DFT results

* CO$_{5}$Ti$_{4}$(201) surface [#12], outermost layer O, subsurface Ti and Ti: r²SCAN+U work function 3.22 eV
* Bi$_{2}$Ni$_{3}$ [#164]: r²SCAN+rVV10 single-layer thickness (outermost atoms, center to center) 3.67 Å, lattice strain on going from bulk to free-standing monolayer 1.3 %, d$_{interlayer}$ (bulk) 6.84 Å, shortest interatomic distance between layers 3.76 Å